DFT results

Compound & Space group & Case & Method & Remark & Result \\
\hline
one Zn adatom on a free-standing one-layer h-BN sheet with a single B vacancy whose 3 rim atoms are O in place of the host atoms & - & - & r²SCAN+rVV10 & this method missed its lab check & adsorption energy at the most stable site, relative to the isolated atom (positive = bound) 0.17 eV; relative energy of the permeation transition state (reference: isolated atom) 4.91 eV; relative energy of the deepest site (zero: Zn atom in its bulk) 1.51 eV; ΔETS for passing through the sheet (ref. bulk Zn) 6.60 eV; energy of the lowest-energy site referenced to the adatom on the pristine sheet -0.03 eV; transition-state energy for passing through the sheet, relative to an adatom on the pristine sheet 5.06 eV \\
Si0.5Ge0.5(100)(2×1) surface with one hydrogen atom bonded to each end of every dimer & - & surface Ge atom (bonded to H, Si and Ge, and to Al of the adsorbate; 0.2 Å above the adsorbate-free surface's top heavy atom) beside reacted AlMe3 (split into C2H6Al (on Ge) and CH3 (on Si)), areal coverage of 0.82 per square nanometer & r²SCAN ΔSCF on r²SCAN+rVV10 geometries & its lab check passed, but had no case like this; one random arrangement of the alloy; a 3p hole stands in for the 3d one; other products may be lower & BE(Ge 3d5/2) relative to E_vac of the surface prior to adsorption (single-line experimental calibration) 33.46 eV; ΔBE(Ge 3d5/2) vs. the substrate peak -0.17 eV; initial-state contribution to the Ge 3d5/2 core-level shift relative to the substrate peak -0.41 eV; final-state (screening) contribution to the Ge 3d5/2 binding energy shift from the substrate line 0.24 eV \\
H_i point defect near the interface of a-HfO2 on a-Al2O3 & - & depth of 1.9 Å in amorphous Al2O3 from interface 2, 1 O neighbor(s) in charge state +1, 2 Hf neighbor(s) in charge state -1 & DFT-HSE06 & one site in one model; the H stays a proton, with its electrons on the stack's own atoms; its depth differs with its charge; this method missed its lab check & effective correlation energy U (negative for negative-U behavior), charge state 0 -2.00 eV \\
clean (001) surface of C54-TiSi2 & - & HfCl4 adsorbed on a full inhibitor layer of butanethiol (bound by BuSH → C4H9S* + H*; 5.1 per nm²), less one molecule per cell,, 1.57 nm² of surface per supercell & optB88-vdW//r²SCAN+rVV10 & not checked against measurements; includes a rearrangement of the surface; it binds more strongly between the inhibitors; the slab has a lower form & molecular adsorption energy (negative if bound) -0.50 eV \\
bare ruthenium(0001) & - & reaction Ru(C6H6)(chd) → C12H13Ru* + H* (by C-H scission; Ru(C6H6)(chd) = (benzene)(1,3-cyclohexadiene)ruthenium) at a full inhibitor layer of aniline (bound by aniline → C6H6N* + ½ H2; 1.9 per nm²), less one molecule per cell,, surface cell area 1.57 nm², p = 10 Pa & transition-state theory on optB88-vdW//r²SCAN+rVV10 & not checked against measurements; an unconfirmed saddle; assumes that the H is carried off; with estimated vibrations & base-10 logarithm of the per-site net rate in s⁻¹ at 150 °C, assuming no competing reactions 4.2; base-10 logarithm of the per-site net rate in s⁻¹ at 250 °C, assuming no competing reactions 4.2; base-10 logarithm of the per-site net rate in s⁻¹ at 350 °C, assuming no competing reactions 4.1 \\
Al_2 adsorbed on pristine β-Mo2N(001) & - & most stable cluster geometry obtained, surface reaction not included & r²SCAN+rVV10 & this method missed its lab check; the slab's magnetism may be an artefact & Eb/n relative to isolated adatoms (positive = attractive) 0.07 eV; energy required to detach a single atom from the cluster onto the bare surface as an isolated adatom 0.14 eV; energy per metal atom referenced to the bulk phase of the metal -0.40 eV; average binding energy per atom of the supported cluster, free-atom reference (positive = bound) 4.14 eV \\
polar orthorhombic (Pca21) HfO2 with Mg on 3.12% of the cation sites and compensating vacancies on 1.56% of the O sites & - & (001) film at -1% biaxial strain, one quasi-random Hf31MgO63 cell, uniform polarization reversal through the tetragonal structure & HSE06 on r²SCAN+rVV10 geometries & not checked against measurements & polarisation switching barrier 66.9 meV per formula unit \\
4H-SiC & P63mc & Mg on Si's site, 4H polytype, charge 0, spin 1, on the quasi-cubic site of Si, about Cs symmetry, nucleus: C with 3 Si at 1.84 to 1.85 Å and 1 Mg at 2.11 Å, 3.47 Å from the atom with the most spin, mean of 2 alike & DFT-HSE06 & - & isotropic ¹³C hyperfine coupling constant 17.1 MHz; axial component b of the carbon-13 hyperfine tensor (A∥ = a + 2b) 17.9 MHz; Voronoi spin population of the atom 0.378 electrons; integrated s spin density inside the atomic PAW sphere 0.011 electrons; spin-up minus spin-down p occupation in the atom's PAW sphere 0.209 electrons \\
interstitial H in amorphous Ga-Zn-O with an Ga/Zn atomic ratio of 1/5 & - & Δμ = 0 relative to ½H2, EF = CBM, sample 1 with 150 atoms & DFT-r2SCAN & a learned potential made the glass; not checked against measurements; includes a lasting rearrangement of the glass & formation energy at the energetically preferred site for a hydroxyl beside a pair of trapped electrons, net charge -1 0.13 eV \\
gaseous SeCl(NMe2) & - & - & PBE0-D3(BJ) & - & permanent electric dipole moment 2.91 D; orbital energy of the HOMO -6.57 eV; theoretical ΔE_HOMO-LUMO 4.83 eV; zero-point vibrational energy (ZPVE) 220.2 kJ/mol; entropy at 298 K and standard pressure 356 J/(mol K); harmonic wavenumber of the strongest infrared band 3017 1/cm \\
As in place of one Al atom 2.2 Å below the Al/Ir-terminated IrAl(110) surface & - & - & RPBE on rescaled rev-vdW-DF2 geometries & the same calculation in rev-vdW-DF2 missed its lab check on pure metals & substitution energy E_sub with AsH3 gas minus 3/2 H2 as the As reservoir and solid Al as the Al reservoir 2.32 eV; segregation energy E_seg with respect to the same type of site at a depth of 4.4 Å (negative if this site is favoured) -0.73 eV \\
WOCl4(a) + Si(a) → WOCl3(a) + SiCl(a) on tetragonal WSi2(112) (Si-terminated) & - & - & harmonic transition-state theory on r²SCAN+rVV10//rev-vdW-DF2 & the same calculation in rev-vdW-DF2 missed its lab check on barriers; the surface itself rearranges; the saddle has no imaginary mode on a rigid slab; the barrier may be far too high, as the path may not begin at the reactant's lowest pose & log10 of the reverse rate coefficient in s⁻¹ per surface site at 300 °C, for unit coverages of the reacting species 1.3 \\
bare (110) surface of rutile TiO2 & - & reaction Ti(CH3COO)2* + CH3COOH(g) → Ti(CH3COO)3* + H* (on O) at a top Ti atom (originally bonded to 5 O), periodic surface cell, 1.15 nm² in area & ωB97M-V//r²SCAN+rVV10 & not checked against measurements; a state may be metastable; sensitive to the slab's thickness & reaction energy of ligand uptake -0.64 eV \\
gas-phase reaction V(NCO)4 → V(NCO)3 + NCO & - & - & r²SCAN-D4//PBE0-D3(BJ) & not checked against measurements & bond dissociation enthalpy (BDE) at 298 K 353.0 kJ/mol \\
surface reaction NH3* + Br* → NH2* + HBr* on the Si-terminated NbSi2(10-12) surface & - & - & harmonic transition-state theory on optB88-vdW//rev-vdW-DF2 & the same calculation in rev-vdW-DF2 missed its lab check on barriers & log10(kf/s⁻¹) at 200 °C, per site at unit coverages -0.1; log10(kf/s⁻¹) at 300 °C, per site at unit coverages 2.1; log10(kf/s⁻¹) at 400 °C, per site at unit coverages 3.7; log10 of the reverse rate coefficient in s⁻¹ per surface site at 300 °C, for unit coverages of the reacting species 8.3 \\
initially bare RuAl(110), after adsorbing 12.0 I per nm² & - & 1.00 nm² cell & r²SCAN+rVV10 & a rebuilt layer, which a real surface needn't reach; r2SCAN+rVV10's magnetism here may be an artefact & average Bader charge, before surface modification, on surface Ru atoms that receive 1 added I -1.94 e; final-state mean Bader charge of surface ruthenium bonded to 1 added I -1.84 e; dbb(Ru–Al), mean over intact back bonds, before modification, surface Ru bonded to 1 added I 2.575 Å; average length of the unbroken Ru–Al back bonds after surface modification, for surface Ru atoms with 1 added I attached 2.585 Å \\